We ran r²SCAN on a Ga atom (bonded to 4 O; 3.70 Å from the defect) at an O vacancy (charge +2; the missing O was bonded to 1 Ga and 2 Zn; nearest metals Ga at 2.0 Å, Ga at 3.0 Å, Zn at 3.0 Å, Zn at 3.0 Å and Ga at 3.1 Å) in a-InGaZnO4 obtained at a quenching rate of 270 K ps⁻¹ (remark: such values missed their lab check; a learned potential made the glass; includes a lasting rearrangement of the glass) and found that its quadrupole coupling C_Q of ⁷¹Ga is -21.3 MHz and its field-gradient asymmetry η is 0.37. When a Ga atom (bonded to 6 O at 1.90 to 2.10 Å) in amorphous form of Ga2O3 (sample 3, generated by quenching, no defect introduced) is calculated with LAK on r2SCAN geometries (remark: such values missed their lab check; a learned potential made the glass), the quadrupole coupling C_Q of ⁷¹Ga is -14.0 MHz.